Simulation summary

MgO in Fm-3m, Li on Mg's site next to Sc on Mg's site, charge +1, spin 1/2, about Cs symmetry, nucleus: Mg with 6 O at 2.01 to 2.21 Å, 2.21 Å from the atom with the most spin by r2SCAN on HSE06 geometries (remark: HSE06, which gave the structure, may spread the hole too far) -> magnesium-25 quadrupole coupling constant eQV_zz/h 2.58 MHz, N↑ − N↓ in the atom's Voronoi cell 0.002 electrons
amorphous indium gallium oxide with an atomic In:Ga ratio of 1:2, Ga atom (bonded to 5 O; 3.90 Å from the defect) at an O vacancy with two H 3.5 and 4.1 Å away (charge 0; as two H on metals; the missing O was bonded to 1 In and 2 Ga; the metals nearest to the vacant site are Ga at 2.0 Å, In at 2.0 Å, Ga at 2.3 Å, In at 3.0 Å and In at 3.5 Å) by HSE06 on r2SCAN geometries (remark: such values missed their lab check; a learned potential made the glass) -> ⁷¹Ga quadrupole coupling constant (C_Q) -18.0 MHz